Within r2SCAN, the (010) surface of Co4Rh in P21/m is found to have a vacuum work function of 4.9 eV.
Within PBEsol, Cu2Hf3Os(10-10) in No. 164 is found to have a vacuum work function of 3.7 eV.
The (0001) surface of TlCuTe in P-6m2 was studied in r²SCAN+rVV10, where its vacuum work function equals 3.5 eV.
CuLa(210) in No. 62 was studied in r2SCAN, where its vacuum work function equals 3.0 eV.
Within r2SCAN, Au10SrZn2(021) in No. 69 is found to have a vacuum work function of 4.4 eV.
Within r²SCAN+rVV10, HgOSr3(310) in No. 221 is found to have a vacuum work function of 2.8 eV.
HoPd3S4(111) in No. 223 was studied in r2SCAN, where its vacuum work function equals 4.8 eV.
Within PBEsol, alpha-Si2Th(110) is found to have a vacuum work function of 3.8 eV.
The (110) surface of RbSn3Te4 in Cmmm was studied in r²SCAN+rVV10, where its vacuum work function equals 2.8 eV.
Within r2SCAN, CoIrV6(110) in No. 200 is found to have a vacuum work function of 4.2 eV.
Within r2SCAN, the (301) surface of Ni5Rh4 in I4/mmm is found to have a vacuum work function of 4.9 eV.
Within r2SCAN, the (10-10) surface of AlHf4N3 in P63/mmc is found to have a vacuum work function of 3.1 eV.